First-principles data

[RPBE//rev-vdW-DF2] reaction Me-amd* → CH3CNCH3* + CH3N* on Si-terminated MnP-type RhSi(011) (axes b < a < c), Me-amd: N,N'-dimethylacetamidinate (remark: not checked against measurements): reaction energy (each species adsorbed separately) = 1.15 eV
[PW6B95-D3(BJ)//ωB97X-D3(BJ)] the reactant complex of the gas-phase reaction Hf(MeCp)2(CH3)2 + HOSiH2OSiH2OH → Hf(OSiH2OSiH2OH)(MeCp)(CH3)2 + MeCpH, singlet; second reactant: a molecular model of a pair of neighbouring silanols; surface modeled: silica; MeCpH: 1-methylcyclopentadiene (remark: not checked against measurements): enthalpy at 298 K relative to the separated reactants = -35.1 kJ/mol
[PBEsol on HSE06 geometries] monoclinic HfO2(001) film on an amorphous SiO2 substrate, O vacancy with 2 La in place of 2 Hf beside it (charge -2; 1.0 Å into the monoclinic HfO2 from the interface; nearest its centre are La at 1.7 Å, La at 1.9 Å and O at 2.1 Å) in a stack (remark: atoms' shifts narrowly missed their lab check; one small model of the interface; includes a wider rearrangement of the stack): initial-state Si 2p binding-energy shift caused by the defect (one atom 3.0 Å from the defect's centre) = -1.03 eV, initial-state O 1s binding-energy shift caused by the defect (one atom 3.0 Å from the defect's centre) = -0.04 eV, initial-state O 1s binding-energy shift caused by the defect (one atom 3.1 Å from the defect's centre) = -0.56 eV, initial-state Hf 4f binding-energy shift caused by the defect (one atom 3.1 Å from the defect's centre) = -0.76 eV, initial-state O 1s binding-energy shift caused by the defect (one atom 3.2 Å from the defect's centre) = -0.74 eV, initial-state O 1s binding-energy shift caused by the defect (one atom 3.4 Å from the defect's centre) = -0.13 eV
[r²SCAN-D4//ωB97X-D3(BJ)] electron-induced dipolar dissociation of gaseous SiHClI2 into Cl⁻ and SiHI2⁺ (remark: not checked against measurements): thermochemical threshold energy at 0 K = 8.24 eV
[PBEsol + Boltzmann transport] annealed Cl adlayer on CsCl-type NiAl(110), randomly deposited, areal density 4.3 atoms/nm², mean of 2 samples, 93 Å² surface cell (remark: the same calculation in r2SCAN missed its lab check on pure metals): diffuseness 1 - p of electron scattering (share of drift momentum lost, 0 if specular) = 0.629, added resistivity times thickness per surface of a thick film (averaged over current directions) = 8.65 μΩ cm nm, added resistivity times thickness per surface of a thick film (current along [001]) = 7.06 μΩ cm nm, added resistivity times thickness per surface of a thick film (current along [1-10]) = 10.24 μΩ cm nm
[HSE06-D3(BJ)//r²SCAN+rVV10] MgCl2(10-14) facet, reaction Mg* + 2 Cl* + 2 H2(g) → Mg vacancy + MgH2(g) + 2 HCl(g) at a top Mg atom (originally bonded to 5 Cl), 1.56 nm² cell (remark: r2SCAN+rVV10 missed its lab check on which materials etch): overall reaction energy per atom removed = 7.16 eV
[ωB97M-V//ωB97X-D3(BJ)] the gas-phase ion-pair formation e⁻ + HfHF → HfH⁺ + F⁻ + e⁻ (remark: not checked against measurements; spin-contaminated): thermochemical threshold energy at 0 K = 10.19 eV
[LAK + Boltzmann transport with a constant mean free path] La2 Rh1 Si3 (space group P6/mmm), r2SCAN structure (remark: the same calculation in r2SCAN missed its lab check): ordinary weak-field Hall coefficient at 295 K (negative if electron-like) (field along a) = -3.21 ×10⁻¹⁰ m³/C, ordinary weak-field Hall coefficient at 295 K (negative if electron-like) (field along c) = 21.3 ×10⁻¹⁰ m³/C, ordinary weak-field Hall coefficient at 295 K (negative if electron-like) (averaged over directions) = 4.95 ×10⁻¹⁰ m³/C
[r²SCAN+rVV10] unsupported w-ZnO(11-20) film (P6_3mc, 5 cation layers), bare (remark: not checked against measurements): surface energy (mean of both faces) = 1.4 J/m², energy relative to the bulk wurtzite (P63mc) phase = 490.7 meV per cation, magnitude of the difference between its faces' vacuum levels = 0.00 eV
[B3LYP-D4/C-PCM with no outer waters] aqueous [Cu(C6H6O7)(H2O)3], octahedral, doublet, ligand bound by 1 alcohol OH and 2 carboxyl O, protonated at carboxyl O and coordinated alcohol O; ligand, in any protonation state: citrate: shortest bond length from Cu to the ligand's carboxyl O = 1.959 Å, longest bond length from Cu to the ligand's carboxyl O = 1.971 Å, bond length from Cu to the ligand's alcohol OH = 2.341 Å, shortest bond length from Cu to water = 2.051 Å, longest bond length from Cu to water = 2.351 Å
[r2SCAN] quartz (silica) (space group P3221), interstitial beryllium diffusion, path: the lowest for long-range travel along one line, charge +2 (remark: not checked against measurements): migration barrier = 0.50 eV, migration volume (positive if pressure raises the barrier) = -2.2 Å³, slope of the migration barrier with tensile biaxial strain in the (001) plane = 5 meV/%, slope of the migration barrier with tensile strain under uniaxial stress along [100] (minimum over orientations) = -8 meV/%, slope of the migration barrier with tensile strain under uniaxial stress along [100] (maximum over orientations) = 9 meV/%
[CCSD(T)//ωB97X-D3(BJ)] gas-phase dissociative ionization e⁻ + Au(CNMe) → Au⁺ + CNMe + 2 e⁻, CNMe: methyl isocyanide (remark: not checked against measurements): thermochemical threshold energy at 0 K = 10.13 eV
[rev-vdW-DF2] dissociation of adsorbed SiH4 into adsorbed SiH3 and H on O-precovered Mo(110) (10.7 O atoms per nm²), 1.12 nm² cell (remark: the layer has a lower arrangement that the search missed): Si-H distance in the transition state (breaking bond) = 1.98 Å, magnitude of the transition state's imaginary frequency (rigid slab) = 145 cm-1, net Bader charge on the adsorbate in the transition state = -0.14 e, zero-point correction to the forward barrier = -0.04 eV
[r²SCAN+rVV10] bare WC(0001), ending in W, reaction MoCl5 → MoCl4* + Cl* at a full inhibitor layer of aniline (bound by aniline → C6H6N* + ½ H2; 3.4 per nm²), 0.88 nm² cell (remark: not checked against measurements; other bonds change too): reaction energy (from the separated reactants to the adsorbed products) = -4.55 eV
[ωB97X-D3(BJ)] gaseous Hf(NMe2)3(OiPr)⁻, doublet, anion of: tris(dimethylamido)(isopropoxo)hafnium (remark: the ion is at best metastable): shortest Hf-N distance (center to ligand) = 2.104 Å, longest Hf-N distance (center to ligand) = 2.119 Å, Hf-O distance = 1.995 Å, smallest N-Hf-N angle = 94 degrees, largest N-Hf-N angle = 116 degrees, smallest N-Hf-O angle = 96 degrees
[PBEsol] wurtzite Al0.75Sc0.25N:Hf with 6.25% cation-site substitution and 2.08% of cation sites vacant for charge compensation, stress-free, one quasi-random Al32Sc12Hf3N48 cell (remark: not checked against measurements): lattice constant a = 3.282 Å, lattice constant c = 4.902 Å
[PBE0-D3(BJ)//ωB97X-D3(BJ)] the gas-phase dissociative electron attachment e⁻ + Ti(OEt)2 → Ti(OEt) + OEt⁻ (remark: not checked against measurements; a ground state's spin is unsure): thermochemical threshold energy at 0 K = 3.28 eV
[PBEsol ΔSCF on r²SCAN+rVV10 geometries] amorphous Al2O3 with 7.2 OH per nm², O atom (in CH2O; bonded to C, and to Al of the surface) of reacted HCHO (turned into CH3O2 (with OH from the slab, on Al)), coverage 0.90 per nm² (remark: not checked against measurements; one small patch, and a learned potential made the glass; the surface is metastable, as it has a lower form; other products may be lower): core-level O 1s binding-energy shift (relative to O bonded to C in gaseous HCHO) = -3.23 eV
[rev-vdW-DF2] the reaction cyclo[CH(SiCl2)CHCHCHCH]* → (Cp)* + SiCl2* on Si-terminated IrSi(011) (axes b < a < c) (remark: this method missed its lab check): activation barrier from the adsorbed reactant = 1.12 eV
[ωB97M-V/C-PCM//B3LYP-D4 with no outer waters] aqueous equilibrium [Al(SO4)(H2O)5]⁺ + SO4²⁻ ⇌ [Al(SO4)2(H2O)4]⁻ + H2O, ligand, in any protonation state: sulfate (remark: the same calculation in ωB97M-V/SMD missed its lab check): log10 of the binding constant at 25 °C = 21.5
[rev-vdW-DF2] Co(CO)2(NO) adsorbed on Co/Si-terminated CoSi(100) (remark: this method missed its lab check; some starts fell apart, so it may be short-lived): formation energy (against Co(s), CH4(g), H2O(g), NH3(g) and H2(g)) = 3.97 eV
[r²SCAN+rVV10] Si0.5Ge0.5(100)-(2×1) with one H on each dimer atom, after exchanging 1.6 H per nm² for Br, 1.23 nm² cell (remark: one random arrangement of the alloy): mean Bader charge (added Br bonded to 1 Si) = -0.70 e, mean Br-Si bond length (added Br bonded to 1 Si) = 2.250 Å
[HSE06 (partly with r²SCAN force constants) + T-matrix and Boltzmann transport] wurtzite beryllium oxide (space group P63mc), boron on the beryllium site, charge -1, B relaxed off the site, no free-carrier scattering, 1e20 defects/cm³, averaged over directions (remark: the same calculation in r2SCAN missed its lab check on dopants that give free carriers; the defect's scattering is probably a little low): lattice thermal conductivity at 200 K = 191 W/(m K), lattice thermal conductivity at 400 K = 122 W/(m K), lattice thermal conductivity at 600 K = 91.7 W/(m K)
[HSE06 ΔSCF on r²SCAN geometries] monoclinic hafnium oxide, gold on the hafnium site, charge -3, atom: Hf with 7 O at 1.96 to 2.37 Å and 1 Au at 2.81 Å, 2.8 Å from the defect (remark: such values missed their lab check, which had only other elements; the frozen core may make Hf's shifts 10 to 20% too large): core-level Hf 4f binding-energy shift (relative to the perfect crystal) = -0.75 eV
[LC-ωPBE-D3(BJ)/SMD//B3LYP-D4] oxidation of the Ge–H bond in the Ge cluster model GeH(GeH3)2-H by Br2 in aqueous solution, 3 further explicit waters, etchant at 1 mol/L (remark: this method missed its lab check): Gibbs energy of the reactant complex relative to the separated reactants (25 °C) = 56.7 kJ/mol, Gibbs energy of the product complex relative to the separated reactants (25 °C) = -208.8 kJ/mol
[r²SCAN+rVV10//rev-vdW-DF2] CHCHCHCHCH* dissociation to CHCHCHCH* and CH* on the silicon-terminated hexagonal MoSi2(10-11) surface (remark: not checked against measurements): reaction energy (each species adsorbed separately) = -0.23 eV
[CCSD(T)//ωB97X-D3(BJ)] ligand redistribution InF3(g) + Al(C2H5)3(g) → In(C2H5)F2(g) + Al(C2H5)2F(g) (remark: not checked against measurements): reaction enthalpy at 298 K = -176.1 kJ/mol
[LAK on r²SCAN geometries] amorphous In-Ga-Zn-O (In:Ga:Zn = 1:1:4), In atom (with a share of the trapped electrons; neighbours O at 2.08, 2.15, 2.24, 2.41 and 2.48 Å; nearest metal Ga at 2.58 Å; 1.77 Å from the defect) at an O vacancy holding one H (charge -1; as H on metal; the missing O was bonded to 1 In and 3 Zn; nearest metals Ga at 1.5 Å, In at 1.8 Å, Zn at 2.5 Å, Zn at 2.6 Å and Zn at 3.3 Å) (remark: such values missed their lab check, which had only other elements; a learned potential made the glass; metals trap two of the electrons, and in HSE06 such forms are almost never as stable as charge +1): quadrupole coupling C_Q of ¹¹⁵In = 340 MHz, field-gradient asymmetry η = 0.89
[B2GP-PLYP-D3(BJ)//ωB97X-D3(BJ)] dissociative electron attachment to gas-phase CoS yielding S⁻ and Co (remark: not checked against measurements): thermochemical threshold energy at 0 K = 1.08 eV
[ωB97M-V//r²SCAN+rVV10] EtSH adsorbed on Ge(100)-(2×1), with one OH and one H on each dimer, and every OH on the same side of the row, coverage 0.78 per nm², intact (remark: not checked against measurements): adsorption energy (negative if bound) = -0.56 eV
[PBE0-D3(BJ)//ωB97X-D3(BJ)] gas-phase dissociative ionization e⁻ + Hnacnac → nacnac⁺ (rearranged) + H + 2 e⁻, parent molecule: N,N'-dimethyl-2,4-pentanediimine (enamine), nacnac: the neutral radical of the N,N'-dimethyl-2,4-pentanediiminato ligand: thermochemical threshold energy at 0 K = 8.14 eV
[ωB97M-V//ωB97X-D3(BJ)] gas-phase ion-pair formation e⁻ + W(SiMe3)F5 → WF5⁻ + SiMe3⁺ + e⁻ (remark: not checked against measurements): thermochemical threshold energy at 0 K = 5.67 eV